DFT results

| crystal | space group | case | functional | remark | energy change of the overall reaction per etched atom [eV] |
|---|---|---|---|---|---|
| bulk SnF4 crystal | I4/mmm | etch reaction SnF4(s) + pyridine(g) → SnF4(py)(g) (py = pyridine) | ωB97M-V//r2SCAN+rVV10 | only r2SCAN+rVV10 has a lab check's verdict | 0.60 |
| bulk InF3 crystal | R-3c | etch reaction InF3(s) + 2 Hhfac(g) → InF(hfac)2(g) + 2 HF(g) | ωB97M-V//r2SCAN+rVV10 | only r2SCAN+rVV10 has a lab check's verdict | 2.14 |
| fluorinated (111) facet of bixbyite Y2O3 carrying 3.1 F per square nanometre | - | reaction Y* + 3 F* + 3 Al(CH3)3(g) → Y vacancy + Y(CH3)3(g) + 3 AlF(CH3)2(g) at a top Y atom (originally bonded to 3 O and 3 F), 1.94 nm² cell | r2SCAN+rVV10 | this method missed its lab check on which materials etch | 10.53 |
| amorphous AlF3 | - | reaction Al* + 3 F* + 3 Ga(NMe2)3(g) → Al vacancy + Al(NMe2)3(g) + 3 GaF(NMe2)2(g) at a top Al atom (originally bonded to 5 F), 1.39 nm² cell | RPBE//r2SCAN+rVV10 | r2SCAN+rVV10 missed its lab check on which materials etch; one site of one small amorphous model | 3.09 |
| bulk HfF4 crystal | C2/c | etch reaction HfF4(s) + THF(g) → HfF4(THF)(g) | ωB97M-V//r2SCAN+rVV10 | only r2SCAN+rVV10 has a lab check's verdict | 1.68 |
| HfO2(-111) (monoclinic phase, bare surface) | - | reaction Hf* + 4 Hacac(g) → Hf vacancy holding 4 H + Hf(acac)4(g) at a top Hf atom (originally bonded to 6 O), 1.31 nm² cell | r2SCAN+rVV10 | this method missed its lab check on which materials etch | -2.53 |
| fluorinated α-Al2O3 (0001) surface with an F coverage of 10.2 nm⁻² | - | reaction Al* + 3 F* + 2 SiH4(g) → Al vacancy + AlH2F(g) + 2 SiH3F(g) at a top Al atom (originally bonded to 3 F and 3 O), in a rebuilt form of the surface, 1.37 nm² cell | rev-vdW-DF2//r2SCAN+rVV10 | r2SCAN+rVV10 missed its lab check on which materials etch; the starting site has a lower form; the surface has many rebuilt forms, and lower ones may exist | 5.11 |
| GaF3(01-12) (6-fold coordinated site) | - | reaction Ga* + 3 F* + Hacac(g) → Ga vacancy + GaF2(acac)(g) + HF(g) at a top Ga atom (originally bonded to 6 F), 2.01 nm² cell | HSE06-D3(BJ)//r2SCAN+rVV10 | r2SCAN+rVV10 missed its lab check on which materials etch | 3.04 |